Calculated properties

Compound & Space group & System & Functional & Remark & Result \\
\hline
tetragonal NbSnZr & I4/mmm & - & OFR2 & - & density of states within about 0.2 eV of the Fermi level 0.569 states/eV per atom \\
monoclinic CrP$_{4}$ (chromium tetraphosphide) & C2/c & (001) surface, 7.9 Å thick layer & DFT (r2SCAN) & doubtful & density of states within about 0.2 eV of the Fermi level 0.259 states/eV per atom; spin polarisation near the Fermi level 75.62 %; largest spin moment on one atom 2.684 μB \\
hexagonal CrIr & P$\bar{6}$m2 & - & r²SCAN+SOC & - & density of states within about 0.2 eV of the Fermi level 0.873 states/eV per atom \\
monoclinic AlBa$_{2}$Zn$_{2}$ & C2/m & (010) surface, 9.9 Å thick layer & DFT-PBEsol & - & density of states within about 0.2 eV of the Fermi level 0.770 states/eV per atom \\
tetragonal AgCuScY & P4mm & (110) surface, 7.2 Å thick layer & hybrid DFT (HSE06) & - & density of states within about 0.2 eV of the Fermi level 0.648 states/eV per atom \\
La4PdAg3 & P4/mmm & (110) surface, 13.2 Å film & hybrid DFT (HSE06) & doubtful & density of states within about 0.2 eV of the Fermi level 0.696 states/eV per atom \\
orthorhombic In$_{4}$LaPd & Cmcm & (110) surface, 4.4 Å thick layer & HISS & - & density of states within about 0.2 eV of the Fermi level 0.548 states/eV per atom \\
hexagonal Ga$_{3}$Ge$_{2}$RuY$_{3}$ & P$\bar{6}$2m & - & DFT (r2SCAN) & - & density of states within about 0.2 eV of the Fermi level 0.286 states/eV per atom \\
tetragonal HfPt$_{2}$ & I4/mmm & (100) surface, 8.6 Å thick layer & DFT-PBEsol & - & density of states within about 0.2 eV of the Fermi level 0.468 states/eV per atom \\
cubic CoCrMnSi & F$\bar{4}$3m & (110) surface, 5.9 Å thick layer & DFT-PBEsol & doubtful & density of states within about 0.2 eV of the Fermi level 0.990 states/eV per atom; spin polarisation near the Fermi level 17.99 %; largest spin moment on one atom 2.853 μB \\
orthorhombic MoP$_{2}$ (molybdenum diphosphide) & Cmc2$_{1}$ & (100) surface, 4.7 Å thick layer & DFT-PBEsol & - & density of states within about 0.2 eV of the Fermi level 0.618 states/eV per atom \\
MgLa2Co2 & C2/m & (010) surface, 11.4 Å film & DFT (r2SCAN) & - & density of states within about 0.2 eV of the Fermi level 0.802 states/eV per atom \\
BaRh2Sn & P63/mmc & - & BLYP & - & density of states within about 0.2 eV of the Fermi level 0.677 states/eV per atom \\
monoclinic La$_{3}$Ni$_{4}$Si$_{2}$ & C2/m & - & DFT (LDA) & - & density of states within about 0.2 eV of the Fermi level 0.783 states/eV per atom \\
orthorhombic CrRu$_{3}$ & Imm2 & (100) surface, 8.0 Å thick layer & HISS & - & density of states within about 0.2 eV of the Fermi level 0.654 states/eV per atom \\
MgZrZn2 & - & (110) film, about 9 Å thick & DFT-PBEsol & - & density of states within about 0.2 eV of the Fermi level 0.672 states/eV per atom \\